compound & symmetry & system & method & result & experimental value \\
\hline
Sn2Ge & Fm-3m & - & DFT-PBEsol & near-Fermi-level density of states (DOS, window half-width ≈ 0.2 eV) 0.397 states/eV per atom; average band velocity magnitude at EF 9.580 10⁵ m/s & - \\
MgZnSSe & Pmm2 & - & DFT-PBEsol & a-axis lattice constant 3.955 Å; cell length b 3.999 Å; c 5.666 Å; density ρ 3.720 g/cc; average distance from each atom to its closest neighbor 2.397 Å; shortest Se–neighbor distance in the first coordination shell 2.437 Å & - \\
tetragonal PtS & - & - & HSE06@PBE & theoretical direct band gap 1.677 eV & band gap = 0.64 eV (thermal gap) \\
CuRhO2 & R-3m & on the lattice of CuAlO2 & DFT-PBEsol & average distance from each atom to its closest neighbor 1.805 Å; ⟨dNN⟩ (Rh site, 6-fold coordination) 1.961 Å & - \\